Crystal  Case  Method  Remark  per-atom activation energy of the permeation coefficient with N$_{2}$ gas as the reference state [eV]  Diffusion energy barrier [eV]
an extra N atom in amorphous Ta4N  in one cell, at the highest saddle of the easiest endless path, with nearby atoms Ta 1.98, Ta 1.99, Ta 2.04, Ta 2.08 Å away, without zero-point energy  RPBE on rescaled r2SCAN geometries  not checked against measurements; exchange with the host's own atoms wasn't searched, and may be easier; for H in metallic glasses such barriers are mostly above the measured ones; a learned potential made the glass  0.14  2.24